DFT results

Compound & Case & Theory & Remark & Result \\
\hline
the aqueous cleavage of the Si-O bond of Si(OSiH3)F2-OSiH3 (a cluster model of SiO2) by F⁻ & no further explicit waters, etchant at 1 mol/L, associative path & ωB97M-V/SMD//B3LYP-D4 & this method missed its lab check; no saddle was found, so a constrained structure stands in for it; with so few waters the separated reactants lie too high, so the etchant seems too reactive & ΔE(TS2, Si–O cleavage) relative to separated reactants -0.1 kJ mol⁻¹ \\
Si–N bond cleavage by aqueous NH2O⁻ in the silicon nitride cluster model SiF3-NHSiH3 & 3 additional explicit H₂O, etchant at 1 mol L⁻¹, associative reaction path & ωB97M-V/SMD//B3LYP-D4 & this method missed its lab check & electronic energy change from the separated reactants to the second transition state, in which a new Si–O bond is formed -83.5 kJ mol⁻¹ \\
aqueous oxidation of the Si-Sb bond of SiH2(OH)-SbH2 (a cluster model of antimony-doped silicon) by H2O2 with F⁻ & 3 more explicit waters, c(etchant) = 1 mol/L, etchant preassembled, oxidation in multiple steps & ωB97M-V/SMD//B3LYP-D4 & this method missed its lab check; the vibrations don't confirm a saddle & ΔE(TS2, Si–Sb cleavage) relative to separated reactants 8.0 kJ mol⁻¹ \\
the aqueous cleavage of the B-O bond of BF2-OSi(OH)3 (a cluster model of borosilicate glass) by H3PO4 & 3 further explicit waters, etchant at 1 mol/L, associative path & ωB97M-V/SMD//B3LYP-D4 & this method missed its lab check; no saddle was found, so a constrained structure stands in for it & ΔE(TS2, B–O cleavage + H transfer) vs. separated reactants -27.4 kJ mol⁻¹ \\